Calculated properties

bare (111) face of copper, reaction HfCp(NMe2)3 → Hf(C5H5)(NMe2)2* + NMe2* (HfCp(NMe2)3 = (cyclopentadienyl)tris(dimethylamido)hafnium) at a full inhibitor layer of butanoic acid (bound by nPrCOOH → C4H7O2* + ½ H2; 6.1 per nm²), less one molecule per cell,, 1.48 nm² supercell by r2SCAN+rVV10 (remark: a surface atom is drawn up, over an unknown barrier; an unconfirmed saddle) → q$_B$(reacting Cu, TS) from Bader charge analysis 0.63 e, q$_B$(reacting Hf, TS) from Bader charge analysis 2.23 e, q$_B$(reacting N, TS) from Bader charge analysis -1.16 e
SiOCH model surface of methylated a-SiO$_2$ (2.8 Si-CH$_3$/nm², 1.4 OH/nm²), reaction O-H* + Si(NCO)4 → O-Si(NCO)3* + HNCO, 1.45 nm² supercell, gas pressure 10 Pa by transition-state theory on r2SCAN+rVV10 (remark: this method missed its lab check on sticking probabilities; one patch of a glass that a learned potential made; the slab may have a lower form) → Arrhenius activation energy of the reaction from the adsorbed state at 250 °C 1.37 eV, log10(A / s⁻¹) for the reaction from the adsorbed state at 250 °C 12.8, log10 k$_{fwd}$ (k$_{fwd}$ in s⁻¹, adsorbed reactant) at 250 °C -0.4, common logarithm of the rate coefficient for the reverse process (per second) at 250 °C -4.5, log10 of the reaction probability at 250 °C -12.0
bare (0001) face of ruthenium, reaction Ru(tmm)(CO)3 → Ru(tmm)(CO)2* + CO* (Ru(tmm)(CO)3 = tricarbonyl(trimethylenemethane)ruthenium) at a full inhibitor layer of benzenethiol (bound by PhSH → C6H5S* + ½ H2; 1.9 per nm²), less one molecule per cell,, 1.57 nm² supercell, gas pressure 10 Pa by transition-state theory on optB88-vdW//r2SCAN+rVV10 (remark: not checked against measurements; an unconfirmed saddle; the inhibitors move aside, over an unknown barrier; the product can fall back, so it assumes a further step that takes 1 s; with estimated vibrations) → log10 of the site-normalized net reaction rate in s⁻¹ at 150 °C, with competing channels neglected 3.9, log10 of the site-normalized net reaction rate in s⁻¹ at 250 °C, with competing channels neglected 3.3, log10 of the site-normalized net reaction rate in s⁻¹ at 350 °C, with competing channels neglected 2.8
a-HfO$_2$ with 6.7 F/nm², reaction F* + Hf(MeCp)2Me(OMe) → OMe* + Hf(MeCp)2MeF (Hf(MeCp)2Me(OMe) = methoxo(methyl)bis(methylcyclopentadienyl)hafnium), 1.19 nm² supercell by ωB97M-V//r2SCAN+rVV10 (remark: not checked against measurements; one patch of a glass that a learned potential made; the slab has a lower form) → adsorbed-product state energy with respect to the isolated reactants -1.54 eV, energy of the separated products relative to the separated reactants -0.21 eV, energy of desorption of the volatile product 1.33 eV
bare TiN(100) surface, reaction RuO4 → RuO3* + O* at a full inhibitor layer of 2,2,6,6-tetramethyl-3,5-heptanedione (enol) (bound by Hthd → C11H19O2* + ½ H2; 1.7 per nm²), less one molecule per cell,, 1.78 nm² supercell, gas pressure 10 Pa by transition-state theory on r2SCAN+rVV10 (remark: not checked against measurements; from a constrained structure, not a true saddle; its electronic state is in doubt; other bonds change too; with estimated vibrations) → common logarithm of the rate coefficient for the reverse process (per second) at 250 °C -2.0, log10 of the reaction probability at 250 °C 0.0
W(110) surface covered by half a monolayer of oxygen on triply coordinated sites in a (2×1) pattern, reaction MoCl5 → MoCl4* + Cl* at a full inhibitor layer of (dimethylamino)trimethylsilane (bound by SiMe3(NMe2) → SiC3H9* + C2H6N*; 1.2 per nm²), 1.70 nm² supercell, gas pressure 10 Pa by transition-state theory on optB88-vdW//r2SCAN+rVV10 (remark: not checked against measurements; with estimated vibrations) → log10 of the one-way (forward) rate per site in s⁻¹ at 400 °C, with no reverse reaction 4.1
bare cubic TaN(100), distorted, inhibitor layer of aniline (bound by aniline → C6H6N* + ½ H2), 1.54 nm² cell by rev-vdW-DF2//r2SCAN+rVV10 (remark: r2SCAN+rVV10 missed its lab check on layers' densities and losses; its electronic state is in doubt) → reaction energy per added molecule from 0 to 0.6 per nm² -1.61 eV
amorphous Al$_2$O$_3$ with 7.2 OH/nm², reaction MoCl5 → MoCl4* + Cl* at a full inhibitor layer of (dimethylamino)dimethyl(3,3,3-trifluoropropyl)silane (bound by SiMe2(C2H4CF3)(NMe2) + H* → SiC5H10F3* + C2H7N; 1.8 per nm²), 1.11 nm² supercell by r2SCAN+rVV10 (remark: not checked against measurements; an unconfirmed saddle; one patch of a glass that a learned potential made; other bonds change too; the slab has a lower form) → energy of the transition state with respect to the separated reactants -0.02 eV, energy barrier with respect to the adsorbed state 0.83 eV, transition-state energy difference between the inhibited and uninhibited surfaces (inhibited − uninhibited, each at its best site) 1.74 eV